Simulation summary

Nd-doped polar orthorhombic HfO$_{2}$ (Pca2₁) with Nd on 6.25% of cation sites and charge-compensating vacancies on 1.56% of O sites, in-plane cell vectors of the polar phase's (111) plane scaled by +2% biaxial strain, own orientation of lowest energy, one special quasi-random Hf$_{30}$Nd$_{2}$O$_{63}$ cell by HSE06 on r²SCAN+rVV10 geometries (remark: not checked against measurements; 4f levels left out) => calculated electronic band gap (counting any defect levels) 5.0 eV
P42/nmc La:HfO$_{2}$ (12.5% La on the cation sublattice, 3.12% compensating V_O on the O sublattice, dopants filling adjacent (010) cation planes in sequence, indexed in the polar-phase cell), relaxed lattice, Hf$_{28}$La$_{4}$O$_{62}$ simulation cell by HSE (remark: not checked against measurements; the tetragonal cell is distorted, and is tetragonal only on average) => calculated electronic band gap (counting any defect levels) 5.5 eV
Al-doped SrZrO$_{3}$ perovskite with 1 Al on Zr sites and 1 interstitial hydrogen per 8 f.u., most favorable arrangement found, P1 symmetry, no external stress by HSE06 on r²SCAN+rVV10 geometries (remark: not checked against measurements) => calculated electronic band gap 5.2 eV
Ba-doped polar orthorhombic ZrO$_{2}$ (Pca2₁) with Ba on 6.25% of cation sites and charge-compensating vacancies on 3.12% of O sites, in-plane cell vectors of the polar phase's (111) plane scaled by +2% biaxial strain, own orientation of lowest energy, one special quasi-random Zr$_{30}$Ba$_{2}$O$_{62}$ cell by HSE06 on r²SCAN+rVV10 geometries (remark: not checked against measurements; the best-oriented polar phase is strongly distorted) => calculated electronic band gap (counting any defect levels) 5.2 eV
AlN (wurtzite), Be content 25% and Sn content 25% of cation sites, zero pressure, single Al$_{24}$Be$_{12}$Sn$_{12}$N$_{48}$ SQS realization, uniform (no nucleation or domain walls) switching through the layered hexagonal structure by HSE06 on r²SCAN+rVV10 geometries => calculated electronic band gap (at the transition state) 1.6 eV